First-principles data

Mg9InSn2 in #123, neutral indium antisite on the tin site (In_Sn), 24-atom host supercell by r2SCAN+SOC (remark: doubtful) -> DOS near EF (about ±0.4 eV) 0.338 states/eV per atom
Hf2PtSe4S2 in #8 by HSE06+D3 -> cell volume per atom 23.4 Å3/atom
La3Ir7Cu2 in #12 by DFT-r2SCAN -> DOS near EF (about ±0.4 eV) 0.660 states/eV per atom
Ca2Cu2AsSb(11-20) surface in #187, 4.3 Å thick by HSEsol (remark: doubtful: this k-mesh is coarse for a metal) -> ionization energy 4.37 eV
Mg4CuIn(100) surface in #15, 7.6 Å thick by WC -> electron work function 3.07 eV
Sc2CoGa in #225 by PBEsol+SOC (remark: not the ground state) -> DOS near EF (about ±0.2 eV) 0.622 states/eV per atom, largest absolute orbital contribution to an atom's magnetic moment 0.017 μB
Co3Pt4Cu in #123 by DFT-r2SCAN -> cell volume per atom 13.4 Å3/atom
LiSnS2(11-20) surface in #166, 9.4 Å thick by r2SCAN+SOC (remark: doubtful: it includes the strain energy of another functional's geometry) -> surface energy per unit area 0.15 J/m2
Ga4NP2As in #25, carbon-on-arsenic substitution (C_As), substituted fraction x = 1/4 by DFT-r2SCAN -> a-axis lattice constant 3.686 Å, unit cell dimension b 3.673 Å, lattice constant c 10.37 Å, mean dopant–neighbour distance over the 4 closest atoms 2.003 Å, volumetric strain based on volume per atom -3.890 %
La6IrCoPt2 in R3, neutral La-on-Pt antisite (next to 1 Ir and 6 La), 30-atom cell by r2SCAN+rVV10 -> DOS near EF (about ±0.4 eV) 0.853 states/eV per atom
BaAg2GaGe in P4/nmm by PBEsol+D3(BJ) (remark: doubtful) -> DOS near EF (about ±0.2 eV) 0.510 states/eV per atom
CaCo2Si2, (100)-cut slab, ~10 Å thick by HISS -> calculated Eg 0.00 eV
TiNbPdZn in #99, neutral oxygen interstitial (O_i), supercell size: 32 atoms, reference: pure elements by BEEF-vdW (remark: doubtful: it includes the strain energy of another functional's geometry) -> ΔEf -4.06 eV
Mg2NbPd3(101) surface in #123, 5.6 Å thick by DFT-HSE06 -> DOS near EF (about ±0.2 eV) 0.407 states/eV per atom
Hf2ZrAl in P4/mmm, Pb substituting for Al, 1 in 8 by DFT-PBEsol -> ΔE_sub 0.66 eV
BaMg2Ag2Ga2(10-11) surface in #166, 7.8 Å thick by DFT-HSE06 (remark: doubtful: it includes the strain energy of another functional's geometry) -> surface energy per unit area 0.90 J/m2
Cu2Al5, (101)-cut slab, ~8 Å thick by DFT-PBEsol -> a-axis lattice constant 2.797 Å, unit cell dimension b 26.22 Å, mean nearest-neighbour distance 2.592 Å, separation of the outermost nuclei along the surface normal 7.507 Å
CrSeI in #59, nanosheet, 1-layer-thick film by DFT-HSE06 -> electron affinity (EA) 5.05 eV
SrCa3FePtO8 in #38 by DFT-r2SCAN -> net magnetic moment μ 0.29 μ_B/atom
ordered Sr0.5Ca0.5Si2 in #119 by DFT-r2SCAN -> cell volume per atom 21.6 Å3/atom
YNiZn3(100) surface in #11, 12.1 Å thick by HISS -> electron work function 3.38 eV
CaPuO4(11-20) surface in #166, 3.8 Å thick by PBEsol+U -> ionization energy 4.76 eV
L10 NbIr, palladium-on-niobium substitution (Pd_Nb), substituted fraction x = 1/16 by PET-MAD-S 1.6 (machine-learned potential) -> ΔE_sub 0.49 eV
TaMoFe4(10-10) surface in #164, 4.0 Å thick by PBEsol+DMFT -> calculated Eg 0.00 eV
Cr3CoTe8 in #12, nanosheet, 2-layer stack by DFT-r2SCAN -> electron work function 5.31 eV
VMo2S4 in #2, tantalum-on-vanadium substitution (Ta_V), substituted fraction x = 1/4 by PBEsol+DMFT -> largest local d moment surviving at long times in the paramagnet 2.265 μB, largest instantaneous d-shell magnetic moment 2.655 μB
PdAl2 in #225, lead-on-aluminum substitution (Pb_Al), x_Pb = 6.25% by DFT-PBEsol -> DOS near EF (about ±0.4 eV) 0.387 states/eV per atom
β-indium monoselenide in #194, molybdenum-on-selenium substitution (Mo_Se), substituted fraction x = 1/16 by DFT (LDA) (remark: doubtful: it includes the strain energy of another functional's geometry) -> ΔE_sub 5.34 eV
CoAu2Zn5 in #139 by DFT-PBEsol (remark: without LO-TO splitting) -> highest optical phonon frequency at Γ 213 cm⁻¹
V6RhGa in #200 by TM -> DOS near EF (about ±0.4 eV) 1.090 states/eV per atom
Na2CdBr4 in #65, neutral sodium-site vacancy (V_Na), 28-atom host supercell by DFT-HSE06 -> calculated E_LUMO − E_HOMO 0.000 eV, total spin moment ms of the cell 1 μB, maximum local spin moment 0.133 μB
Ca3Pt2Au(100) surface in #65, 9.8 Å thick by PET-MAD-S 1.6 (machine-learned potential) -> surface energy per unit area 0.72 J/m2